Simulation summary

According to DFT-r2SCAN, O8RaSi2U (space group Cmcm) has a splitting of the top two valence bands of 0.00 eV.

According to DFT-r2SCAN, InMgSnY (space group Pmmm) has a L* value of 84, a colour parameter a* of 1, a b* of 1 and a CIELAB chroma C* of 1.

According to DFT-r2SCAN, Ba2NdO6Sb (space group R-3) has a splitting of the top two valence bands of 0.00 eV.

At the DFT-r2SCAN level, Al11LaRu (space group C2/m) shows an Im ε_inter at ħω = 3 eV of 17 and an Im ε_inter at ħω = 5 eV of 6.7.

At the DFT-r2SCAN level, InNb2Ti4 (space group C2/m) shows a calculated bandgap of 0.00 eV.

At the DFT-r2SCAN level, Ag2F8ScSr (space group P-1) shows a scandium electric field gradient (Vzz) of 5.67 ×10²¹ V/m², an EFG asymmetry parameter η at the Sc site of 0.24, an absolute value of eQV_zz/h at the scandium nucleus of 30.1 MHz and a highest pure quadrupole resonance frequency of scandium of 6.42 MHz.

At the DFT-r2SCAN level, La2Pt4CuSi3 (space group P-4m2) shows a second-order elastic constant C11 of 224 GPa, a second-order elastic constant C12 of 90.3 GPa, a second-order elastic constant C13 of 127 GPa, a second-order elastic constant C33 of 224 GPa, a second-order elastic constant C44 of 62.1 GPa and a second-order elastic constant C66 of 10.4 GPa.

At the DFT-r2SCAN level, Ir4MgSi3Y2 (space group P-4m2) shows a mean ε2 over 800–2500 nm (interband only, no Drude term) of 27.